Computed values

| crystal | space group | system | method | result |
|---|---|---|---|---|
| ZnBeO2 | Pna21 | - | r2SCANh, of the electrons alone, at long wavelengths | birefringence 0.029; refractive index 1.843 |
| SrLaMnSbO6 | Pc | (11-3) surface | r2SCAN+U | surface energy 1.25 J/m² |
| Bi3Au3Ba | Pmmn | - | DFT (PBEsol) | calculated band gap 0.00 eV |
| Bi2RhZr6 | P-62m | (11-20) surface plane | DFT (r2SCAN) | surface energy 1.41 J/m² |